- CePaTe₄ (Imm2): r2SCAN+rVV10 formation energy from the elements -1.29 eV atom⁻¹